DFT results

According to HSE06, interstitially incorporated O close to where the SiO2 film meets the 4H-SiC(11-20) substrate (d = 0.4 Å into a-SiO2 (interface 2), coordination 1 C + 2 Si for charge 0 and 2 Si for charge -2) (remark: one site in one model) has a net spin moment (charge state 0) of 0.00 μB, a length of the O atom's shortest bond, to C (charge state 0) of 1.447 Å and an intrinsic atomic orbital (IAO) charge of the O atom (charge state 0) of -0.66 e.